Calculated properties

Al$_{3}$AgSb$_{2}$Te$_{2}$ (P$\bar{4}$m2) by r2SCAN+rVV10 -> magnetization M 0.00 μ_B/atom
calcium iron aluminum silicide (CaFe$_{2}$Al$_{8}$Si$_{2}$) (Cmcm), (1 1 0) surface, no spin by r2SCAN -> surface energy σ 1.42 J m⁻²
CdMg$_{2}$SeS$_{2}$ (Cmc2$_{1}$) by DD-RSH-CAM with spin-orbit coupling -> computed E$_{g}$^dir − E$_{g}$ (DD-RSH-CAM) 0.00 eV
NdSI (P4/nmm) by r2SCAN+rVV10 -> formation energy from the elements -2.04 eV atom⁻¹